Computed values

crystal; space group; system; functional; remark; result
bond-breaking step IrCl(CO)3* → Ir(CO)3* + chlorine adatom on iridium (111) with a preadsorbed C2H5 density of 3.9 nm⁻²; -; 1.03 nm² cell; harmonic transition-state theory on r2SCAN+rVV10//rev-vdW-DF2; "the same calculation in rev-vdW-DF2 missed its lab check on clean surfaces' barriers; the layer rearranges into a higher form than its reference, and a lower one may exist; an adsorbed state may be short-lived; it may split as it lands; the saddle has no imaginary mode on a rigid slab; may be too fast, as any rise to the separated fragments isn't counted"; "log10 kf(200 °C) in s⁻¹ 8.3; log10 kf(300 °C) in s⁻¹ 9.0; log10 kf(400 °C) in s⁻¹ 9.5"
ZrSiO4; I41/amd; Mn migration by the interstitial mechanism, path: the lowest for long-range travel along one line, charge +3; PBEsol; "the supercell may bias an open shell's anisotropy; not checked against measurements"; "dE_m/dε for in-plane biaxial strain, (001) plane (ε > 0 in tension) -39 meV/%; change in migration barrier per unit tensile strain, uniaxial stress along [100] -18 meV/%"
Al diffusion along the coincidence interface of Ru(0001) with Si-terminated 3C-SiC(111); -; matched at 4:3 surface cells, rotated by 30°, SiC strained by 1.4% and 1.4%; r2SCAN; "this method missed its lab check; an idealized interface; metastable, as the host can rebuild around the defect"; E_seg relative to the most stable bulk Ru site (negative = bound) -0.60 eV
a-Ga-Zn-O (cation ratio Ga:Zn = 1:5); -; "Zn atom (neighbours O at 1.86 and 1.94 Å; H at 1.65 Å; nearest metal Ga at 2.68 Å; 1.58 Å from the defect) at an O vacancy holding one H (charge 0; as H on metal; the missing O was bonded to 1 Ga and 3 Zn; nearest metals Zn at 1.6 Å, Ga at 1.9 Å, Zn at 2.3 Å, Zn at 2.3 Å and Ga at 3.2 Å)"; r2SCAN; "a learned potential made the glass; it may ionize in a larger cell; this form is never the stable one in HSE06"; "s-channel spin population in the atom's projector augmented-wave sphere -0.008 electrons; p-orbital spin population in the atom's PAW sphere 0.006 electrons; net spin of d character in the atom's projector augmented-wave sphere 0.036 electrons"
otherwise hydrogen-terminated Si(110) surface; -; band of the antisymmetric deformation of CH3 bonded to Ge (2 modes per cell) at the reacting site before the step CH3* + H* → CH4(g) (at two bonded surface atoms (Ge-CH3 and Ge-H)), 1.3 nm² cell; r2SCAN+rVV10; -; "harmonic band position averaged over modes with intensities as weights 1437 cm^-1; harmonic freq. (deuterated, H → D) 1039 cm^-1"
Al(CH3)2Cl adsorbed at 2.5 acac nm⁻² precoverage on the Al-terminated RuAl(100) surface; -; 1.61 nm² cell, acac: acetylacetonate; rev-vdW-DF2; this method missed its lab check on clean surfaces; ΔE_ads (negative for stable adsorption) -1.84 eV
bare GaN(10-10); -; band of the antisymmetric N-C stretch of CH3 bonded to N (one mode per cell) at the reacting site after the step SiMe3(NMe2) → SiMe3* + NMe2*, 1.0 nm² cell; PBEsol; "not checked against measurements; the product may have lower forms; rough, from few k-points"; in-plane infrared intensity Ix + Iy per cell 110 km/mol
one extra Ca atom in phosphosilicate glass whose P:Si atomic ratio is 1:8; -; charge 0, mean over cells; HSE06 on r2SCAN geometries; "not checked against measurements; the glass is a bond-switching model; a saddle is unconfirmed; a lower path may be missing"; migration barrier over 10 Å from the lowest-energy site 2.67 eV
elementary step Al(CH3CH(CH2)CH3)2* + NiCl2* → Al(CH3CH(CH2)CH3)2Cl* + NiCl* over NiAl(100) with Al termination; -; -; rev-vdW-DF2; this method missed its lab check; reaction barrier referenced to the separately adsorbed reactants 0.58 eV
rock salt-type GaN:Li,Nb (16.7% Li, 16.7% Nb, relative to all cations); -; stress-free, one quasi-random Ga32Li8Nb8N48 cell; r2SCAN+rVV10; this method missed its lab check; energy relative to the wurtzite-type (B4) structure 287.0 meV per formula unit
clean rutile SnO2(110); -; band of the Mo-O stretch of O bonded to Mo (one mode per cell) at the reacting site after the step MoO2Cl2 → MoO2Cl* + Cl*, 1.3 nm² cell; PBEsol; "not checked against measurements; the product may have lower forms"; out-of-plane IR intensity per cell 72 km/mol
amorphous In-Ga oxide (In:Ga = 1:5); -; "O atom (bonded to 4 Ga; 2.51 Å from the defect) at an O vacancy with two H 4.2 and 7.2 Å away (charge +2; as one H on metal and a hydroxyl; the missing O was bonded to 3 Ga; the metals nearest to the vacant site are Ga at 1.9 Å, Ga at 2.2 Å, Ga at 2.3 Å, Ga at 3.0 Å and Ga at 3.0 Å)"; LAK on r2SCAN geometries; "such values missed their lab check; a learned potential made the glass"; ¹⁷O QCC (C_Q) -2.57 MHz